Si (elemental silicon), substitutional Mn, charge -2, spin 5/2, about Td symmetry, nucleus: Si with 4 Si at 2.35 to 2.36 Å, 7.71 Å from the atom with the most spin, mean of 12 alike; DD-PBE0 on HSE06 geometries; local spin population from Voronoi analysis: 0.004 electrons